Calculated properties

Ca2RuPtO6 (space group C2/m) / LDA (remark: doubtful: it includes the strain energy of another functional's geometry) / mixing energy relative to CaPtO3 and CaRuO3 in the Cmcm structure: 13.24 meV/atom